crystal, case, theory, remark, E_TS relative to the gas-phase reactant [eV]
(CH₃)₂NNH₂(a) → N(CH₃)₂(a) + NH₂(a) on Mo(110) precovered with 10.7 × 10¹⁴ NH/cm², supercell area of 1.12 nm², optB88-vdW//rev-vdW-DF2, the same calculation in rev-vdW-DF2 missed its lab check on clean surfaces' barriers; any barrier to entering the layer is left out; further bonds break past the saddle, -0.01
CH₃CH₂OH* → CH₃CH₂O* + H* on Rh(111) at a MeCp precoverage of 1.9 nm⁻², supercell area of 1.57 nm², optB88-vdW//rev-vdW-DF2, the same calculation in rev-vdW-DF2 missed its lab check on clean surfaces' barriers; any barrier to entering the layer is left out, -0.10
elementary step Ru(PF₃)₅* → Ru(PF₃)₄* + PF₃* on Ru(0001) at an O precoverage of 5.0 nm⁻², supercell area of 1.59 nm², RPBE//rev-vdW-DF2, "the barrier may be too high, as the path starts above the reactants' lowest state; further bonds break past the saddle", 3.67
dissociation of adsorbed HCOOH into adsorbed COOH and H on Ir(211) at an EtCp precoverage of 1.6 nm⁻², supercell area of 1.82 nm², rev-vdW-DF2, this method missed its lab check on clean surfaces' barriers; any barrier to entering the layer is left out, -0.75